| formula | symmetry | system | method | remark | result |
|---|---|---|---|---|---|
| clean C54 TiSi2(001) surface | - | surface Ti atom (bonded to 8 Si, and to N of the adsorbate; 0.2 Å above the adsorbate-free surface's top heavy atom; one of 2 alike) beside intact adsorbed HfCp(NMe2)3, coverage 0.64 per nm² | PBEsol ΔSCF on r2SCAN+rVV10 geometries | its lab check passed, but had no case like this; the thin slab distorts; the surface is metastable, as it has a lower form; partly dissociated, with a bond stretched by over 18% | core-level Ti 2p3/2 binding-energy shift (relative to the substrate's own line) 0.69 eV |
| dissociation of adsorbed N2H4 into adsorbed NH2NH and H on NH-precovered Ru(0001) (5.9 NH per nm²) | - | periodic surface cell of 1.02 square nanometres | harmonic transition-state theory on optB88-vdW//rev-vdW-DF2 | the same calculation in rev-vdW-DF2 missed its lab check on clean surfaces' barriers; any barrier to entering the layer is left out | log10 of the reaction probability per collision from the gas (300 °C, if the layer doesn't block it) 0.0 |
| L21 Pd2HfAl | - | r2SCAN structure | LAK + Boltzmann transport with a constant mean free path | the same calculation in r2SCAN missed its lab check; the lattice has imaginary phonons at 295 K in one or more functionals | apparent carrier density from the size of the mean Hall coefficient at 295 K 47.9 ×10²² cm⁻³; Hall mobility at 295 K per nm of mean free path 0.110 cm²/(V s) |
| bare (110) face of tungsten | - | methoxytrimethylsilane adsorbed, 1.13 nm² cell | RPBE//r2SCAN+rVV10 | not checked against measurements | molecular adsorption energy (negative if bound) 0.43 eV |
| diamond cubic elemental silicon | Fd-3m, cubic | interstitial vanadium, charge +1, spin 2, about D2d symmetry, nucleus: Si with 4 Si at 2.35 to 2.42 Å and 1 V at 2.75 Å, 2.75 Å from the atom with the most spin, mean of 2 alike | r2SCAN on HSE06 geometries | the ground state is unsure; the isotropic part lacks core polarization | isotropic ²⁹Si hyperfine coupling a 0.02 MHz; axial ²⁹Si hyperfine coupling b (A∥ = a + 2b) -2.42 MHz |
| gaseous CF2=CH | - | name: 2,2-difluorovinyl radical | r2SCAN-D4//ωB97X-D3(BJ) | a ground state's spin is unsure | adiabatic ionization energy 10.04 eV |
| gaseous Ti(SH)2 | - | name: bis(sulfanyl)titanium | CCSD(T)//ωB97X-D3(BJ) | not checked against measurements | vertical ionization energy 7.72 eV; adiabatic ionization energy 7.48 eV |
| zinc-blende phase of Al0.75Sc0.25N in which zinc substitutes for 8.33% of the cations and oxygen for 8.33% of the anions | - | stress-free, one quasi-random Al32Sc12Zn4N44O4 cell | r2SCAN | not checked against measurements | energy relative to the wurtzite phase 97.0 meV per formula unit |